At the rev-vdW-DF2 level, conversion of the ring species cyclo[C(CH3)CH2CH2CH2CH2]* to cyclo[C(CH3)CH2CH2CH2CH]* with release of H* onto Ir(211) (remark: this method missed its lab check) shows an activation barrier from the adsorbed reactant of 0.04 eV.
At the r2SCAN level, Mo on Y's site in YAl3N4 [Cm] (an ordered alloy) (remark: this charge state isn't settled) shows a distance from the Mo atom to its nearest neighbour, N (charge 0) of 1.97 Å and a displacement of the Mo atom from the lattice site (charge 0) of 0.23 Å.
According to RPA@PBEsol//r2SCAN+rVV10, NH3 on the siloxane-terminated α-quartz SiO2(0001) surface (coverage 0.70 per nm², intact) (remark: not checked against measurements) has an adsorption energy (negative if bound) of -0.12 eV.
At the r2SCAN+rVV10//rev-vdW-DF2 level, the reaction dmpd* → CH3C(CH)CHC(CH2)CH3* + H* on Ru(10-15) (dmpd: 2,4-dimethylpentadienyl) (remark: the same calculation in rev-vdW-DF2 missed its lab check) shows an activation barrier from the adsorbed reactant of 0.82 eV.
According to scalar-relativistic r2SCAN, a single gas-phase pair of neutral He and Tl atoms (lowest electronic state found, relative to the separate atoms) (remark: not checked against measurements; lacks spin-orbit coupling, which matters here) has an interaction energy (2 Å apart) of 0.686 eV, an interaction energy (2.2 Å apart) of 0.334 eV, an interaction energy (2.4 Å apart) of 0.158 eV, an interaction energy (2.6 Å apart) of 0.072 eV and an interaction energy (2.8 Å apart) of 0.031 eV.
At the PBE0-D3(BJ) on r2SCAN+rVV10 geometries level, the reaction Si-N + HF → Si-F + H-N of one molecule with one Si-N bond in non-crystalline Si4O5N2 (at one 1.73 Å bond picked as typical, with the attacked Si bonded to 2 O and 2 N, and the leaving N to 3 Si at angles of 131° and 131° to the bond) (remark: a learned potential made the glass) shows a theoretical gap of the cell at Γ (before the molecule comes) of 6.07 eV and a theoretical gap of the cell at Γ (with the molecule beside it, before it reacts) of 6.18 eV.
According to r2SCAN+rVV10, CH2 adsorbed on bare monoclinic HfO2(-111) (coverage 0.76 per nm², intact) (remark: not checked against measurements; a bond of the surface opens) has an adsorption energy (negative if bound) of -3.01 eV.
According to r2SCAN ΔSCF on r2SCAN+rVV10 geometries, an O atom (bonded to C and Al, and to Si of the surface) of intact adsorbed AlMe2(OiPr) on adsorbate-free Si(100) with buckled Si-Si dimers in a p(2×2) arrangement (coverage 0.85 per nm²) (remark: not checked against measurements; at best metastable, as a reacted form is lower) has a core-level O 1s binding-energy shift (relative to O bonded to C and Al in gaseous AlMe2(OiPr)) of 0.80 eV, an initial-state part of the O 1s shift (relative to O bonded to C and Al in gaseous AlMe2(OiPr)) of 2.84 eV and a final-state (screening) part of the O 1s shift (relative to O bonded to C and Al in gaseous AlMe2(OiPr)) of -2.04 eV.